Computed values

Calculations on the reaction RuO4 → RuO3* + O* at a full inhibitor layer of 1-hexyne (bound by BuCCH → C6H9* + ½ H2; 5.6 per nm²), less one molecule per cell, on bare TiN(100) (1.78 nm² cell, gas at 10 Pa) with transition-state theory on optB88-vdW//r2SCAN+rVV10 (remark: not checked against measurements; a surface atom is drawn up, over an unknown barrier; from a constrained structure, not a true saddle; its electronic state is in doubt; other bonds change too; the adsorbed precursor is ionized, so this holds only at about one per cell; the inhibitors move aside, over an unknown barrier; the top may be a constrained point on the way into the layer; the top of the way in, as none of the reaction's own was located; with estimated vibrations) yield a log10 of the net rate per site in s⁻¹ at 150 °C, ignoring competing reactions of 4.3, a log10 of the net rate per site in s⁻¹ at 250 °C, ignoring competing reactions of 4.2 and a log10 of the net rate per site in s⁻¹ at 350 °C, ignoring competing reactions of 4.2. With optB88-vdW//r2SCAN+rVV10, we obtain for the reaction Ru(tmm)(CO)3 → Ru(CO)3* + tmm* (Ru(tmm)(CO)3 = tricarbonyl(trimethylenemethane)ruthenium) at a full inhibitor layer of (dimethylamino)trimethylsilane (bound by SiMe3(NMe2) → SiC5H14N* + ½ H2; 1.9 per nm²), less one molecule per cell, on bare Cu(110) (1.08 nm² cell) (remark: not checked against measurements) an energy of the adsorbed products relative to the separated reactants of -1.80 eV. With ωB97M-V//r2SCAN+rVV10, we obtain for the reaction [C5H9O2]* + HfCl4 → Cl* + [C5H9O2]HfCl3* at a full inhibitor layer of pivalic acid (bound by tBuCOOH + OH* → C5H9O2* + H2O; 3.3 per nm²), less one molecule per cell, on amorphous HfO2 film surface with an areal OH density of 6.7/nm² (1.19 nm² cell) (remark: not checked against measurements; in the adsorbed product the ligand only bridges to the surface; one patch of a glass that a learned potential made) an energy of the adsorbed products relative to the separated reactants of -2.61 eV. With optB88-vdW//r2SCAN+rVV10, we obtain for tricarbonyl(cycloheptatriene)molybdenum adsorbed on a full inhibitor layer of ethanol (bound by EtOH → C2H5O* + ½ H2; 6.7 per nm²) on bare W(110) (1.48 nm² cell) (remark: not checked against measurements) a molecular adsorption energy (negative if bound) of -0.74 eV. With r2SCAN+rVV10, we obtain for the reaction O-H* + MoO2Cl2 → O-MoO2Cl* + HCl at a full inhibitor layer of phenylphosphonic acid (bound by PhPO3H2 + OH* → PC6H6O3* + H2O; 3.4 per nm²) on amorphous SiO2 film surface with an areal OH density of 4.1/nm² (1.45 nm² cell) (remark: not checked against measurements; a higher saddle may lie on the way; a surface atom is drawn up, over an unknown barrier; an unconfirmed saddle; one patch of a glass that a learned potential made; the slab has a lower form) an ETS relative to the separated reactants of 1.17 eV and an activation barrier from the adsorbed state of 2.29 eV. With ωB97M-V//r2SCAN+rVV10, we obtain for the reaction O-H* + InCp → O-In* + CpH (InCp = (cyclopentadienyl)indium) at a full inhibitor layer of (dimethylamino)trimethylsilane (bound by SiMe3(NMe2) + H* → SiC3H9* + C2H7N; 2.7 per nm²), less one molecule per cell, on amorphous Al2O3 film surface with an areal OH density of 7.2/nm² (1.11 nm² cell) (remark: not checked against measurements; one patch of a glass that a learned potential made; the slab has a lower form) an ETS relative to the separated reactants of 0.05 eV, an activation barrier from the adsorbed state of 1.04 eV, a shift of the transition-state energy by the inhibitor, inhibited less uninhibited surface, each at its best site of -0.01 eV, an energy of the adsorbed products relative to the separated reactants of -1.29 eV and an E(separated products) − E(separated reactants) of -0.62 eV. With optB88-vdW//r2SCAN+rVV10, we obtain for the reaction Hf(NMe2)4 → C8H23HfN4* + H* (by C-H scission; Hf(NMe2)4 = tetrakis(dimethylamido)hafnium) at a full inhibitor layer of p-toluidine (bound by toluidine → C7H8N* + ½ H2; 1.9 per nm²) on clean Ru(0001) surface (1.57 nm² cell) (remark: not checked against measurements; an unconfirmed saddle) an ETS relative to the separated reactants of 0.61 eV, an activation barrier from the adsorbed state of 1.62 eV and a shift of the transition-state energy by the inhibitor, inhibited less uninhibited surface, each at its best site of 3.33 eV. With rev-vdW-DF2//r2SCAN+rVV10, we obtain for the reaction Ru(tmm)(CO)3 → Ru(tmm)(CO)2* + CO (Ru(tmm)(CO)3 = tricarbonyl(trimethylenemethane)ruthenium) at a full inhibitor layer of 3-hexyne (bound by hexyne + H* → C6H11*; 2.8 per nm²), less one molecule per cell, on native cobalt oxide, modelled as wurtzite CoO(0001) with 5.7 bridging OH/nm² (1.40 nm² cell) (remark: not checked against measurements; this method nearly closes the oxide's gap) an energy of the adsorbed products relative to the separated reactants of 0.63 eV and an E(separated products) − E(separated reactants) of 0.62 eV. Calculations on H2 adsorbed on β-Si3N4(0001) with 6.0 OH and 6.0 NH per nm², carrying the product of O-H* + Mo(PhEt)2 → O-Mo(PhEt)(PhEt·H)* (1.50 nm² cell) with r2SCAN+rVV10 (remark: not checked against measurements; the reference surface relaxed to a lower form; the slab has a lower form) yield a molecular adsorption energy (negative if bound) of -0.07 eV. Calculations on the reaction Ru(cymene)(chd·H)* + H2 → Ru(chd·H)(H2)* + cymene (with the co-reactant's H-H bond parted) on hydroxylated monoclinic ZrO2(-111), with 4.5 bridging OH per nm², carrying the product of O-H* + Ru(cymene)(chd) → O-Ru(cymene)(chd·H)* (1.33 nm² cell, gas at 10 Pa) with transition-state theory on r2SCAN+rVV10 (remark: not checked against measurements; a higher saddle may lie on the way; a lower path may exist; the saddle covers only part of the step) yield a log10 of the forward prefactor in s⁻¹ at 250 °C, with the adsorbed state as the initial state of 12.7 and a log10 of the surface reaction rate constant relative to the adsorbed state, k in s⁻¹, T = 250 °C of 6.1. With r2SCAN+rVV10, we obtain for HfCl4 adsorbed on a full inhibitor layer of aniline (bound by aniline → C6H6N* + ½ H2; 3.9 per nm²), less one molecule per cell, on Mo(110) with a (2×1) array of threefold-coordinated O adatoms at a coverage of 0.5 ML (1.82 nm² cell) (remark: it binds more strongly between the inhibitors) a d(Cl_mol···H_inh), shortest of 2.34 Å, a z-position of the precursor Hf relative to the top heavy atom of the undisturbed layer of 0.6 Å and a net charge of the adsorbed molecule by Bader charge analysis of -0.04 e. With rev-vdW-DF2//r2SCAN+rVV10, we obtain for tricarbonyl(trimethylenemethane)ruthenium adsorbed on a full inhibitor layer of 3-hexyne (bound by hexyne + H* → C6H11*; 2.7 per nm²) on amorphous WO3 with 4.1 OH per nm² (a model of tungsten's native oxide) (1.46 nm² cell) (remark: not checked against measurements; one patch of a glass that a learned potential made) a molecular adsorption energy (negative if bound) of -0.58 eV. With rev-vdW-DF2//r2SCAN+rVV10, we obtain for tricarbonyl(trimethylenemethane)ruthenium adsorbed on a full inhibitor layer of pyridine (bound by pyridine → C5H4N* + ½ H2; 4.2 per nm²), less one molecule per cell, on clean Pt(111) surface (1.67 nm² cell) (remark: not checked against measurements; it binds more strongly between the inhibitors) a molecular adsorption energy (negative if bound) of -0.46 eV. Calculations on the reaction MoCl5 → MoCl4* + Cl* at a full inhibitor layer of bis(dimethylamino)dimethylsilane (bound by SiMe2(NMe2)2 + H* → SiC4H12N* + C2H7N; 2.0 per nm²) on amorphous MoO3 with 4.1 OH per nm² (a model of molybdenum's native oxide) (1.46 nm² cell) with rev-vdW-DF2//r2SCAN+rVV10 (remark: not checked against measurements; a product has no bond to the surface, and might desorb; a surface atom is drawn up, over an unknown barrier; one patch of a glass that a learned potential made) yield an energy of the adsorbed products relative to the separated reactants of -1.36 eV. With transition-state theory on r2SCAN+rVV10, we obtain for the reaction Ge-H* + SnCl4 → Ge-SnCl3* + HCl on Ge(100)-2×1:H, with a single H on every dimer atom (1.28 nm² cell, gas at 10 Pa) (remark: this method missed its lab check on sticking probabilities; an approximate top, which may be no true saddle) a log10 of the net rate per site in s⁻¹ at 150 °C, ignoring competing reactions of -7.4, a log10 of the net rate per site in s⁻¹ at 250 °C, ignoring competing reactions of -5.8, a log10 of the net rate per site in s⁻¹ at 350 °C, ignoring competing reactions of -4.7 and a log10 of the net rate per site in s⁻¹ at 450 °C, ignoring competing reactions of -3.9. Calculations on the reaction Ru(chd)(CO)2* + H2 → Ru(chd)(CO)2(H2) (which leaves the surface) on a-Ta2O5 (4.7 OH nm⁻²) bearing Ru(chd)(CO)2* from Ru(chd)(CO)3 → Ru(chd)(CO)2* + CO (1.27 nm² cell, gas at 10 Pa) with transition-state theory on rev-vdW-DF2//r2SCAN+rVV10 (remark: not checked against measurements; one patch of a glass that a learned potential made; the precursor's own reaction is doubtful; the saddle may be that of another motion; the slab has a lower form) yield a kB T² d ln k/dT for the reaction from the adsorbed state at 250 °C of 0.54 eV, a log10 of the surface reaction rate constant relative to the adsorbed state, k in s⁻¹, T = 250 °C of 7.0, a lg(k_rev/s⁻¹), T = 250 °C of 8.5 and a lg of the reactive collision probability at the surface at 250 °C of -5.8. Calculations on the reaction [C6H6N]* + Ru(tmm)(CO)3 → [C6H6N]Ru(tmm)(CO)2* + CO (Ru(tmm)(CO)3 = tricarbonyl(trimethylenemethane)ruthenium) at a full inhibitor layer of aniline (bound by aniline + OH* → C6H6N* + H2O; 3.8 per nm²) on disordered RuO2 layer on Ru(0001), with 3.8 OH per nm² (a model of ruthenium's native oxide) (1.57 nm² cell, gas at 10 Pa) with transition-state theory on r2SCAN+rVV10 (remark: not checked against measurements; from a constrained structure, not a true saddle; one patch of a glass that a learned potential made; with estimated vibrations) yield a log10 of the forward prefactor in s⁻¹ at 250 °C, with the adsorbed state as the initial state of 12.8. With rev-vdW-DF2//r2SCAN+rVV10, we obtain for the reaction aniline → NHPh* + H* (by N-H scission, with the H going to the surface's N) on distorted bare cubic TaN(100) surface (1.54 nm² cell) (remark: not checked against measurements; a structure isn't fully relaxed; its electronic state is in doubt; the ideal slab's distortion is peculiar to this cell) a reaction energy from the separated reactants to the adsorbed products, with the surface annealed of -1.63 eV. With transition-state theory on optB88-vdW//r2SCAN+rVV10, we obtain for the reaction MoOCl3* + H2 → MoHCl3(OH)* on amorphous TiO2 with 4.1 OH nm⁻² after the reaction O-H* + MoOCl4 → O-MoOCl3* + HCl (1.46 nm² cell, gas at 10 Pa) (remark: not checked against measurements; one patch of a glass that a learned potential made; with estimated vibrations) a log10 of the surface reaction rate constant relative to the adsorbed state, k in s⁻¹, T = 250 °C of -5.5. With transition-state theory on ωB97M-V//r2SCAN+rVV10, we obtain for the reaction Mo(CO)6 → Mo(CO)5* + CO on Si0.5Ge0.5(100) terminated with OH on the Si atom and H on the Ge atom of every dimer, on alternate sides of the row (1.22 nm² cell, gas at 10 Pa) (remark: r2SCAN+rVV10 missed its lab check on sticking probabilities; one random arrangement of the alloy) a log10 of the net rate per site in s⁻¹ at 150 °C, ignoring competing reactions of -9.2, a log10 of the net rate per site in s⁻¹ at 250 °C, ignoring competing reactions of -7.5, a log10 of the net rate per site in s⁻¹ at 350 °C, ignoring competing reactions of -6.3 and a log10 of the net rate per site in s⁻¹ at 450 °C, ignoring competing reactions of -5.5. With r2SCAN+rVV10, we obtain for the reaction MoCl5 → MoCl5* (between the inhibitors) at a full inhibitor layer of ethanol (bound by EtOH → C2H5O* + ½ H2; 5.4 per nm²) on clean Co(0001) surface (1.47 nm² cell) (remark: not checked against measurements; the inhibitors move aside, over an unknown barrier; the top may be a constrained point on the way into the layer) an ETS relative to the separated reactants of -1.51 eV. Calculations on the reaction Si-H* + MoO2Cl2 → Si-(MoO2Cl2·H)* on Si(100)-(2×1):NH2,H (one pair per dimer, NH2 confined to one side of the dimer row) (1.18 nm² cell, gas at 10 Pa) with transition-state theory on HSE06-D3(BJ)//r2SCAN+rVV10 (remark: r2SCAN+rVV10 missed its lab check on sticking probabilities; an approximate top, which may be no true saddle) yield a log10 of the surface reaction rate constant relative to the adsorbed state, k in s⁻¹, T = 250 °C of 4.0. With rev-vdW-DF2//r2SCAN+rVV10, we obtain for the reaction Ru(dmbd)(CO)3 → Ru(dmbd)(CO)2* + CO (Ru(dmbd)(CO)3 = tricarbonyl(2,3-dimethylbutadiene)ruthenium) on H-passivated 4H-SiC(0001) with one H atom per top-layer Si (0.98 nm² cell) (remark: r2SCAN+rVV10 missed its lab check on barriers; on the hexagonally stacked one of this polytype's two terraces) an activation barrier from the adsorbed state of 1.73 eV and an ETS relative to the separated reactants of 1.31 eV. With transition-state theory on r2SCAN+rVV10, we obtain for the reaction [C4H9S]* + Hf(NMe2)4 → NMe2* + [C4H9S]Hf(NMe2)3 (Hf(NMe2)4 = tetrakis(dimethylamido)hafnium) at a full inhibitor layer of butanethiol (bound by BuSH → C4H9S* + H*; 2.5 per nm²), less one molecule per cell, on clean (100) surface of TiC (1.21 nm² cell, gas at 10 Pa) (remark: not checked against measurements; from a constrained structure, not a true saddle; with estimated vibrations) a lg(k_rev/s⁻¹), T = 250 °C of 9.9 and a lg of the reactive collision probability at the surface at 250 °C of -9.5.